Calculated properties

Al2O3 on InGa3Zn2O8 (both amorphous), Zn atom (bonded to 5 O at 2.00 to 2.27 Å; bonded to the added O; 5.8 Å into the amorphous InGa3Zn2O8 from the interface) at interstitial O (charge 0; 6.4 Å into the amorphous InGa3Zn2O8 from the interface) in a stack / r2SCAN ΔSCF on HSE06 geometries (remark: atoms' shifts narrowly missed their lab check; one small model of the interface; includes a wider rearrangement of the stack; atoms move off their sites) / core-level Zn 2p binding-energy shift (relative to the mean line inside the amorphous InGa3Zn2O8 without the defect): 0.21 eV
a-InGaZnO (In:Ga:Zn = 1:4:1), Zn atom (neighbours O at 1.93, 2.06, 2.08 and 2.10 Å; H at 1.68 Å; nearest metal Ga at 2.96 Å; 1.68 Å from the defect) at an O vacancy holding one H (charge -1; as H on metal; the missing O was bonded to 2 Ga and 1 Zn; nearest metals Ga at 1.5 Å, Ga at 1.5 Å, Zn at 2.1 Å, Zn at 3.5 Å and Zn at 3.6 Å) / HSE06 ΔSCF on r2SCAN geometries (remark: not checked against measurements; a learned potential made the glass; metals trap two of the electrons, and in HSE06 such forms are almost never as stable as charge +1; without the cell's charged background, about 0.2 eV higher per unit of positive charge) / core-level Zn 2p binding-energy shift (relative to its element's mean in the defect-free film): -0.68 eV
non-crystalline Ga-Zn oxide of metal composition Ga:Zn = 1:5, Zn atom (with a share of the trapped electrons; neighbours O at 1.92 and 2.07 Å; nearest metal Zn at 2.42 Å; 2.49 Å from the defect) at interstitial H (charge -1; as a hydroxyl; nearest metals Zn at 2.5 Å, Zn at 2.5 Å, Zn at 2.6 Å, Zn at 2.6 Å and Zn at 2.9 Å) / r2SCAN ΔSCF (remark: not checked against measurements; a learned potential made the glass; it may ionize in a larger cell; metals trap two of the electrons, and in HSE06 such forms are almost never as stable as charge +1; includes a lasting rearrangement of the glass; without the cell's charged background, about 0.2 eV higher per unit of positive charge) / core-level Zn 2p binding-energy shift (relative to its element's mean in the defect-free film): 0.11 eV
amorphous In-Zn oxide (In:Zn = 2:1), nearest metal to an H on metal at two interstitial H from a split H2 (charge 0) / r2SCAN ΔSCF (remark: not checked against measurements; a learned potential made the glass) / core-level Zn 2p binding-energy shift (relative to its element's mean in the defect-free film, mean over 4 sites where that is Zn): 0.18 eV / core-level Zn 2p binding-energy shift (relative to its element's mean in the defect-free film, lowest of 4 sites where that is Zn): 0.06 eV / core-level Zn 2p binding-energy shift (relative to its element's mean in the defect-free film, highest of 4 sites where that is Zn): 0.45 eV / scatter (1σ) of the core-level Zn 2p binding-energy shift (over 4 sites where that is Zn): 0.18 eV
a-InGaZnO (In:Ga:Zn = 1:1:4), metal with a share of the trapped electrons at an O vacancy (charge 0) / LAK ΔSCF on r2SCAN geometries (remark: not checked against measurements; a learned potential made the glass) / core-level Zn 2p binding-energy shift (relative to its element's mean in the defect-free film, mean over 22 sites where that is Zn): 0.13 eV / core-level Zn 2p binding-energy shift (relative to its element's mean in the defect-free film, lowest of 22 sites where that is Zn): -0.23 eV / core-level Zn 2p binding-energy shift (relative to its element's mean in the defect-free film, highest of 22 sites where that is Zn): 0.80 eV / scatter (1σ) of the core-level Zn 2p binding-energy shift (over 22 sites where that is Zn): 0.28 eV
amorphous Ga-Zn oxide (Ga:Zn = 1:1), Zn atom (neighbours O at 1.91, 2.00 and 2.05 Å; H at 1.62 Å; nearest metal Zn at 2.82 Å; 1.62 Å from the defect) at an O vacancy holding two H (charge 0; as two H on metals; the missing O was bonded to 2 Ga and 1 Zn; nearest metals Ga at 1.7 Å, Ga at 2.0 Å, Zn at 2.4 Å, Zn at 3.0 Å and Zn at 3.3 Å) / r2SCAN ΔSCF (remark: not checked against measurements; a learned potential made the glass) / core-level Zn 2p binding-energy shift (relative to its element's mean in the defect-free film): 0.16 eV
non-crystalline In-Zn oxide of metal composition In:Zn = 1:2, Zn atom (with a share of the trapped electrons; neighbours O at 1.94, 1.98 and 2.02 Å; nearest metal Zn at 2.42 Å; 2.9 Å from the defect) at an O vacancy holding one H (charge -1; as H on metal; the missing O was bonded to 3 In and 2 Zn; nearest metals In at 1.8 Å, Zn at 2.1 Å, In at 2.3 Å, In at 2.8 Å and Zn at 2.9 Å) / LAK ΔSCF on r2SCAN geometries (remark: not checked against measurements; a learned potential made the glass; it may ionize in a larger cell; metals trap two of the electrons, and in HSE06 such forms are almost never as stable as charge +1; without the cell's charged background, about 0.2 eV higher per unit of positive charge) / core-level Zn 2p binding-energy shift (relative to its element's mean in the defect-free film): -0.15 eV
a-InGaZnO (In:Ga:Zn = 3:2:1), Zn atom (neighbours O at 1.92, 1.95, 2.03, 2.05 and 2.37 Å; nearest metal Ga at 2.88 Å), sample 8, generated by quenching, no defect introduced / LAK ΔSCF on r2SCAN geometries (remark: not checked against measurements; a learned potential made the glass) / core-level Zn 2p binding-energy shift (relative to its element's mean in the defect-free film): -0.13 eV
non-crystalline Ga-Zn oxide of metal composition Ga:Zn = 1:2, Zn atom (neighbours O at 1.92, 1.96 and 2.00 Å; H at 1.65 Å; nearest metal Zn at 2.62 Å; 1.65 Å from the defect) at an O vacancy holding one H (charge +1; as H on metal; the missing O was bonded to 1 Ga and 3 Zn; nearest metals Zn at 1.8 Å, Zn at 1.9 Å, Zn at 2.8 Å, Ga at 3.0 Å and Zn at 3.2 Å) / r2SCAN ΔSCF (remark: not checked against measurements; a learned potential made the glass; includes a lasting rearrangement of the glass; without the cell's charged background, about 0.2 eV higher per unit of positive charge) / core-level Zn 2p binding-energy shift (relative to its element's mean in the defect-free film): 0.34 eV
non-crystalline Ga-Zn oxide of metal composition Ga:Zn = 5:1, Zn atom (with a share of the trapped electrons; neighbours O at 1.96, 2.00 and 2.09 Å; nearest metal Ga at 2.45 Å; 3.05 Å from the defect) at interstitial H (charge -1; as a hydroxyl; nearest metals Ga at 2.3 Å, Ga at 2.6 Å, Ga at 2.7 Å, Zn at 3.0 Å and Ga at 3.2 Å) / HSE06 ΔSCF on r2SCAN geometries (remark: not checked against measurements; a learned potential made the glass; metals trap two of the electrons; includes a lasting rearrangement of the glass; without the cell's charged background, about 0.2 eV higher per unit of positive charge) / core-level Zn 2p binding-energy shift (relative to its element's mean in the defect-free film): 0.00 eV
a-InGaZnO (In:Ga:Zn = 1:3:6), nearest metal to an H on metal at an O vacancy holding two H (charge 0) / r2SCAN ΔSCF (remark: not checked against measurements; a learned potential made the glass) / core-level Zn 2p binding-energy shift (relative to its element's mean in the defect-free film, mean over 7 sites where that is Zn): 0.46 eV / core-level Zn 2p binding-energy shift (relative to its element's mean in the defect-free film, lowest of 7 sites where that is Zn): 0.16 eV / core-level Zn 2p binding-energy shift (relative to its element's mean in the defect-free film, highest of 7 sites where that is Zn): 0.87 eV / scatter (1σ) of the core-level Zn 2p binding-energy shift (over 7 sites where that is Zn): 0.28 eV
amorphous HfO2 on amorphous InGa3Zn2O8, Zn atom (bonded to 4 O at 1.94 to 2.09 Å; 4.7 Å from the defect's centre; 0.5 Å into the amorphous InGa3Zn2O8 from the interface) at an O vacancy with added H (charge +3; 4.2 Å into the amorphous InGa3Zn2O8 from the interface) in a stack / r2SCAN ΔSCF on HSE06 geometries (remark: atoms' shifts narrowly missed their lab check; one small model of the interface; includes a wider rearrangement of the stack; atoms move off their sites; the passivant doesn't stay bonded at the defect) / core-level Zn 2p binding-energy shift (relative to the same atom without the defect): 0.26 eV
HfO2 on In3GaZn2O8 (both amorphous), Zn atom (bonded to 3 O at 1.81 to 1.94 Å; 2.4 Å from the defect's centre; 1.7 Å into the amorphous In3GaZn2O8 from the interface) at an O vacancy (charge +2; 0.1 Å into the amorphous HfO2 from the interface) in a stack / r2SCAN ΔSCF on HSE06 geometries (remark: atoms' shifts narrowly missed their lab check; one small model of the interface; includes a wider rearrangement of the stack; atoms move off their sites) / core-level Zn 2p binding-energy shift (relative to the same atom without the defect): 1.27 eV
non-crystalline Ga-Zn oxide of metal composition Ga:Zn = 2:1, Zn atom (with a share of the trapped electrons; neighbours O at 1.91, 1.93 and 2.45 Å; nearest metal Ga at 2.39 Å; 2.9 Å from the defect) at interstitial H (charge -1; as a hydroxyl; nearest metals Ga at 2.5 Å, Zn at 2.6 Å, Ga at 2.7 Å, Zn at 2.7 Å and Zn at 2.9 Å) / LAK ΔSCF on r2SCAN geometries (remark: not checked against measurements; a learned potential made the glass; metals trap two of the electrons; includes a lasting rearrangement of the glass; without the cell's charged background, about 0.2 eV higher per unit of positive charge) / core-level Zn 2p binding-energy shift (relative to its element's mean in the defect-free film): -0.31 eV
non-crystalline In-Zn oxide of metal composition In:Zn = 1:3, Zn atom (neighbours O at 1.84, 1.84 and 1.89 Å; nearest metal Zn at 2.90 Å; 2.14 Å from the defect) at an O vacancy (charge +2; the missing O was bonded to 2 In and 2 Zn; nearest metals Zn at 2.1 Å, Zn at 2.5 Å, In at 2.5 Å, Zn at 2.9 Å and In at 2.9 Å) / HSE06 ΔSCF on r2SCAN geometries (remark: not checked against measurements; a learned potential made the glass; includes a lasting rearrangement of the glass; without the cell's charged background, about 0.2 eV higher per unit of positive charge) / core-level Zn 2p binding-energy shift (relative to its element's mean in the defect-free film): 0.75 eV
a-InGaZnO (In:Ga:Zn = 5:1:3), Zn atom (neighbours O at 1.95, 1.95, 1.97 and 2.09 Å; nearest metal In at 2.85 Å; 2.23 Å from the defect) at an O vacancy (charge +2; the missing O was bonded to 2 In and 2 Zn; nearest metals In at 2.1 Å, Zn at 2.2 Å, In at 2.6 Å, Zn at 2.8 Å and In at 3.4 Å) / LAK ΔSCF on r2SCAN geometries (remark: not checked against measurements; a learned potential made the glass; without the cell's charged background, about 0.2 eV higher per unit of positive charge) / core-level Zn 2p binding-energy shift (relative to its element's mean in the defect-free film): 0.55 eV
a-InGaZnO (In:Ga:Zn = 2:1:2), Zn atom (neighbours O at 1.98, 2.02 and 2.07 Å; H at 1.67 Å; nearest metal Zn at 2.66 Å; 1.67 Å from the defect) at interstitial H (charge -1; as H on metal; nearest metals Zn at 1.7 Å, Zn at 1.7 Å, In at 3.2 Å, In at 3.2 Å and Zn at 3.5 Å) / r2SCAN ΔSCF (remark: not checked against measurements; a learned potential made the glass; usually not the lowest form at this charge; without the cell's charged background, about 0.2 eV higher per unit of positive charge) / core-level Zn 2p binding-energy shift (relative to its element's mean in the defect-free film): 0.04 eV
non-crystalline In-Zn oxide of metal composition In:Zn = 1:1, Zn atom (neighbours O at 1.95, 1.95 and 2.08 Å; H at 1.61 Å; nearest metal Zn at 2.72 Å; 1.61 Å from the defect) at interstitial H (charge -1; as H on metal; nearest metals Zn at 1.6 Å, Zn at 1.6 Å, In at 2.9 Å, In at 2.9 Å and In at 3.2 Å) / r2SCAN ΔSCF (remark: not checked against measurements; a learned potential made the glass; usually not the lowest form at this charge; includes a lasting rearrangement of the glass; without the cell's charged background, about 0.2 eV higher per unit of positive charge) / core-level Zn 2p binding-energy shift (relative to its element's mean in the defect-free film): 0.13 eV
non-crystalline In-Zn oxide of metal composition In:Zn = 1:5, Zn atom (neighbours O at 1.95, 1.96 and 2.04 Å; H at 1.68 Å; nearest metal Zn at 2.97 Å; 1.68 Å from the defect) at an O vacancy holding two H (charge +2; as one H on metal and a hydroxyl; the missing O was bonded to 2 In and 2 Zn; nearest metals Zn at 1.8 Å, In at 2.4 Å, In at 2.4 Å, Zn at 2.8 Å and Zn at 3.6 Å) / HSE06 ΔSCF on r2SCAN geometries (remark: not checked against measurements; a learned potential made the glass; without the cell's charged background, about 0.2 eV higher per unit of positive charge) / core-level Zn 2p binding-energy shift (relative to its element's mean in the defect-free film): 0.12 eV
a-InGaZnO (In:Ga:Zn = 3:1:1), Zn atom (with a share of the trapped electrons; neighbours O at 2.07, 2.14, 2.19 and 2.27 Å; nearest metal Zn at 2.73 Å; 1.46 Å from the defect) at an O vacancy (charge 0; the missing O was bonded to 2 In and 2 Zn; nearest metals Zn at 1.4 Å, Zn at 1.5 Å, In at 2.4 Å, In at 2.6 Å and Zn at 3.6 Å) / LAK ΔSCF on r2SCAN geometries (remark: not checked against measurements; a learned potential made the glass) / core-level Zn 2p binding-energy shift (relative to its element's mean in the defect-free film): 0.41 eV
a-InGaZnO (In:Ga:Zn = 4:1:1), Zn atom (neighbours O at 1.88, 2.00 and 2.06 Å; H at 1.62 Å; nearest metal In at 3.02 Å; 1.62 Å from the defect) at an O vacancy holding one H (charge -1; as H on metal; the missing O was bonded to 3 In and 1 Zn; nearest metals In at 1.9 Å, Zn at 2.2 Å, In at 2.3 Å, In at 2.5 Å and Ga at 3.2 Å) / r2SCAN ΔSCF (remark: not checked against measurements; a learned potential made the glass; it may ionize in a larger cell; metals trap two of the electrons, and in HSE06 such forms are almost never as stable as charge +1; without the cell's charged background, about 0.2 eV higher per unit of positive charge) / core-level Zn 2p binding-energy shift (relative to its element's mean in the defect-free film): -0.36 eV
a-InGaZnO4 model prepared by cooling at 3 K/ps, Zn atom (neighbours O at 2.02, 2.06, 2.07 and 2.12 Å; H at 1.72 Å; nearest metal Zn at 2.82 Å; 1.72 Å from the defect) at an O vacancy with one H 4.4 Å away (charge +1; as H on metal; the missing O was bonded to 2 Ga and 1 Zn; the metals nearest to the vacant site are Ga at 1.8 Å, Ga at 2.0 Å, Zn at 2.7 Å, Zn at 2.9 Å and Zn at 3.2 Å) / HSE06 ΔSCF on r2SCAN geometries (remark: not checked against measurements; a learned potential made the glass; without the cell's charged background, about 0.2 eV higher per unit of positive charge) / core-level Zn 2p binding-energy shift (relative to its element's mean in the defect-free film): -0.12 eV
amorphous In-Ga-Zn oxide (In:Ga:Zn = 5:1:6), Zn atom (neighbours O at 1.91, 1.93, 2.09 and 2.12 Å; nearest metal Zn at 2.80 Å), defect-free, quenched sample 7 / LAK ΔSCF on r2SCAN geometries (remark: not checked against measurements; a learned potential made the glass) / core-level Zn 2p binding-energy shift (relative to its element's mean in the defect-free film): 0.59 eV
amorphous In-Zn oxide (In:Zn = 5:1), Zn atom (with a share of the trapped electrons; neighbours O at 1.94, 1.97 and 2.01 Å; nearest metal In at 2.88 Å; 4.53 Å from the defect) at interstitial H (charge -1; as a hydroxyl; nearest metals Zn at 2.5 Å, In at 2.7 Å, In at 2.9 Å, In at 2.9 Å and In at 3.1 Å) / LAK ΔSCF on r2SCAN geometries (remark: not checked against measurements; a learned potential made the glass; it may ionize in a larger cell; metals trap two of the electrons, and in HSE06 such forms are almost never as stable as charge +1; includes a lasting rearrangement of the glass; without the cell's charged background, about 0.2 eV higher per unit of positive charge) / core-level Zn 2p binding-energy shift (relative to its element's mean in the defect-free film): -0.29 eV